monoanion [SbCl₆]⁻ in water solution, octahedral structure, 2S + 1 = 1; B3LYP-D4/C-PCM with no outer waters; d(Sb–Cl) 2.430 Å